harmonic transition-state theory on RPBE//rev-vdW-DF2 predicts that Ni/Si-terminated NiSi(111): SiI$_{3}$OC(CH$_{3}$)(CHC(CH$_{3}$)(O))* -> SiI$_{2}$OC(CH$_{3}$)(CHC(CH$_{3}$)(O))* + I* (remark: a lower, chelated state may have been missed; the barrier may be too low, as DFT didn't follow the whole path) has a lg(k$_{fwd}$/s⁻¹) at 200 °C of 10.1, a lg(k$_{fwd}$/s⁻¹) at 300 °C of 10.5 and a lg(k$_{fwd}$/s⁻¹) at 400 °C of 10.8.

harmonic transition-state theory on RPBE//rev-vdW-DF2 predicts that the reaction Ni(iPr-amd)2* + H* → Ni(iPr-amd)* + HiPr-amd* on Al/Ni-terminated NiAl(110) (HiPr-amd: N,N'-diisopropylacetamidine, iPr-amd: N,N'-diisopropylacetamidinate) (remark: the saddle is only one stage's, and another may be higher; DFT didn't follow the whole path) has a log10(k$_{f}$/s⁻¹) at 200 °C, per site at unit coverages of 6.5, a log10(k$_{f}$/s⁻¹) at 300 °C, per site at unit coverages of 7.6, a log10(k$_{f}$/s⁻¹) at 400 °C, per site at unit coverages of 8.4 and a log10 of the site-normalized backward rate constant in s⁻¹ at unit coverages, 300 °C of -11.7.

harmonic transition-state theory on rev-vdW-DF2 gives CH$_{2}$CCH$_{2}$(ads) → CH$_{2}$CCH(ads) + H(ads) on the Ir(211) surface (remark: this method missed its lab check on barriers) a lg(k$_{fwd}$/s⁻¹) at 200 °C of 8.1, a lg(k$_{fwd}$/s⁻¹) at 300 °C of 8.9, a lg(k$_{fwd}$/s⁻¹) at 400 °C of 9.5, a log10 of the site-normalized backward rate constant in s⁻¹ at unit coverages, 300 °C of 3.8 and a log10 of the reactive sticking probability at 300 °C of 0.0.

harmonic transition-state theory on RPBE//rev-vdW-DF2 gives splitting of chemisorbed CH$_{3}$OH into adsorbed CH$_{2}$OH and a hydrogen adatom on Si-terminated Mo$_{3}$Si(110) (remark: the barrier may be too low, as DFT didn't follow the whole path) a lg(k$_{fwd}$/s⁻¹) at 200 °C of 0.0, a lg(k$_{fwd}$/s⁻¹) at 300 °C of 2.2, a lg(k$_{fwd}$/s⁻¹) at 400 °C of 3.7, a log10 of the site-normalized backward rate constant in s⁻¹ at unit coverages, 300 °C of 6.7 and a log10 of the reactive sticking probability at 300 °C of -13.5.